tetragonal Ba<sub>2</sub>ZrPbO<sub>6</sub> (No. 123) (+3% strain applied along the [001] axis) was studied in PW91, where its energy relative to the unstrained cell equals 8.637 meV/atom and its uniaxial stress, positive in tension equals 5.503 GPa.